Simulation summary

- tetragonal calcium nickel nitride in P4<sub>2</sub>/mmc, #131, (111) top surface, current along [1-10], single crystal with fully diffuse surfaces: r²SCAN + a Boltzmann size-effect model (remark: not checked against measurements; its bulk resistivity comes from a calculation that missed its lab check) line resistivity at 295 K (5 nm CD, aspect ratio 1) 25.5 μΩ cm, line resistivity at 295 K (10 nm CD, aspect ratio 1) 14.1 μΩ cm, line resistivity at 295 K (20 nm CD, aspect ratio 1) 8.31 μΩ cm
- monoclinic hafnium oxide in P2<sub>1</sub>/c, #14, complex of a native O interstitial and a native O interstitial (O<sub>i</sub>–O<sub>i</sub>), charge -1, spin 1/2, about C1 symmetry, nucleus: Hf with 8 O at 2.05 to 2.33 Å, 2.16 Å from the atom with the most spin: r²SCAN on HSE06 geometries (remark: this charge is never the stable one; the isotropic part lacks core polarization) A<sub>iso</sub>(¹⁷⁷Hf) -18.7 MHz, dipolar ¹⁷⁷Hf hyperfine coupling constant T (A∥ = a<sub>iso</sub> + 2T) -0.60 MHz
- alpha-Al2O3 in R-3c, F on O's site next to Ge on Al's site, charge 0: DFT (r2SCAN) (remark: such values missed their lab check) initial-state O 1s core-level binding energy shift relative to the pristine crystal for an atom 2.4 Å from the defect center -0.50 eV, initial-state O 1s core-level binding energy shift relative to the pristine crystal for an atom 2.5 Å from the defect center -0.51 eV, O 1s E<sub>B</sub>(defective) − E<sub>B</sub>(pristine), initial state only, single atom, 3rd highest value of 3 kinds of site at 2.6 Å from the defect centre -0.18 eV, initial-state ΔE<sub>B</sub>(O 1s) w.r.t. perfect crystal (one atom at r = 2.6 Å from defect center, 2nd highest value of 3 site types at this r) -0.12 eV, initial-state O 1s core-level binding-energy shift relative to the perfect crystal (single atom 2.6 Å from the defect center, highest value among 3 inequivalent sites at that distance) 0.33 eV, initial-state O 1s core-level binding energy shift relative to the pristine crystal for an atom 2.8 Å from the defect center 0.20 eV
- sinoite (disilicon dinitride oxide), Fe incorporated on the Si sublattice (Fe<sub>Si</sub>), charge -1, spin 5/2, about C1 symmetry, nucleus: N with 2 Si at 1.67 to 1.68 Å and 1 Fe at 1.89 Å, 1.89 Å from the atom with the most spin: r²SCAN on HSE06 geometries spin density integrated over the atom's Voronoi cell 0.192 electrons
- dried amorphous SiO2, with strained, exposed Si and 1.4 free OH per nm², Ga atom (in C4H10Ga; bonded to 2 C, and to O of the surface) of reacted GaEt3 (split into C4H10Ga (on O) and C2H5 (on Si)), coverage 0.69 per nm²: r²SCAN ΔSCF on r²SCAN+rVV10 geometries (remark: its lab check passed, but had no case like this; one small patch, and a learned potential made the glass; the surface is metastable, as it has a lower form; its calibration, in a metal, may not carry over; other products may be lower) Ga 2p3/2 core-electron binding energy (CEBE) from the adsorbate-free substrate's vacuum level on a scale anchored to one measured line 1123.26 eV
- clean Si(001)-2×1 with −1.5% in-plane biaxial strain, reaction Ge2H6(g) → GeH3* + GeH3* (dissociative adsorption; the two halves go to facing atoms of two dimer rows) at whichever two nearby dimer atoms give the lowest path (bare Si and bare Si), 2.29 nm² cell: r²SCAN+rVV10 (remark: a state with two lone dangling bonds may have a lower, spin-polarized form) length of the shorter of the two newly formed Ge–Si bonds in the product 2.38 Å, final-state Ge–Si bond length (longer of the two bonds formed) 2.38 Å
- rhombohedral yttrium oxyfluoride, Hf incorporated on the Y sublattice (Hf<sub>Y</sub>), with the pure elements as reservoirs: rev-vdW-DF2 with HSE06 band edges (remark: not checked against measurements) defect formation enthalpy with the Fermi energy at midgap 0.73 eV, stable charge state q at midgap E<sub>F</sub> 1 e
- the gas-phase dissociative electron attachment e⁻ + ZrCl2(NMe2)2 → ZrCl2(NMe2)⁻ + NMe2: ωB97M-V//ωB97X-D3(BJ) (remark: not checked against measurements) 0 K thermochemical limit for the reaction 2.95 eV
- monoclinic IGZO in P2/m, #10, complex of Sn incorporated on the Ga sublattice and H at an interstitial site (Sn<sub>Ga</sub>–H<sub>i</sub>), with its cations ordered, net spin 1 μB at charge +1 and 0 μB at charge 0, in a metastable form at charge +1: HISS (remark: one charge is never the lowest (negative U); the pair isn't bound at some charges; one vibration describes it poorly; such values missed their lab check) Huang-Rhys parameter for charge state +1, from the relaxed geometry of charge state 0 48, 1D effective phonon energy ħΩ, charge +1, +1/0 CCD 26 meV, Huang-Rhys parameter for charge state 0, from the relaxed geometry of charge state +1 56, 1D effective phonon energy ħΩ, charge 0, +1/0 CCD 33 meV
- the reaction Ni(CH2CHCH)* → Ni* + CH2CHCH* on Si-terminated NiSi2(111): r²SCAN+rVV10//rev-vdW-DF2 (remark: the same calculation in rev-vdW-DF2 missed its lab check; the saddle is mainly another motion than the bond's breaking) E<sub>a</sub> from the adsorbed reactant 0.73 eV
- Pd3In in Pm-3m, (110) top surface, current in that plane and perpendicular to [001], single crystal with fully diffuse surfaces: r²SCAN + a Boltzmann size-effect model (remark: not checked against measurements; its bulk resistivity comes from a calculation that missed its lab check) line resistivity at 295 K (5 nm CD, aspect ratio 1) 32.7 μΩ cm, line resistivity at 295 K (10 nm CD, aspect ratio 1) 21.4 μΩ cm, line resistivity at 295 K (20 nm CD, aspect ratio 1) 15.6 μΩ cm
- gaseous GeH3F, name: fluorogermane: CCSD(T)//ωB97X-D3(BJ) IP_vert 12.60 eV